DFT results

formula; case; method; remark; RA of the spin-up channel alone [fΩ m²]; spin-down specific resistance [fΩ m²]
Mn guest atoms at the symmetric (10-12)[1-210] tilt boundary of hcp Ru; solute in place of Ru, solute density per area 2.92 nm⁻²; PBEsol + Landauer transport; "the same calculation in r2SCAN missed its lab check on pure metals' clean boundaries; what a magnetic solute adds depends strongly on the functional; the functionals differ on the solute's moment; may not be converged"; 1.03; 1.03
Mn substituting for Ni at the Σ5 (310)[001] symmetric tilt grain boundary in CsCl-type NiAl; 1.29 solute atoms per nm²; LDA + Landauer transport; "the same calculation in r2SCAN missed its lab check on pure metals' clean boundaries; what a magnetic solute adds depends strongly on the functional; may not be converged"; 1.09; 1.89
Mn segregated at the fcc Cu Σ5 (210)[001] symmetric tilt GB; solute in place of Cu, solute density per area 3.5 nm⁻²; r2SCAN + Landauer transport; "this method missed its lab check on pure metals' clean boundaries; what a magnetic solute adds depends strongly on the functional; may not be converged"; 0.321; 0.639
Co segregated at the fcc Rh Σ5 (210)[001] symmetric tilt GB; solute in place of Rh, solute density per area 3.1 nm⁻²; PBEsol + Landauer transport; "the same calculation in r2SCAN missed its lab check on pure metals' clean boundaries; what a magnetic solute adds depends strongly on the functional; may not be converged"; 0.820; 0.777
Co substituting for Al at the Σ3 (112)[1-10] symmetric tilt grain boundary in CsCl-type RuAl; 4.59 solute atoms per nm²; r2SCAN + Landauer transport; "this method missed its lab check on pure metals' clean boundaries; what a magnetic solute adds depends strongly on the functional; may not be converged"; 1.94; 2.52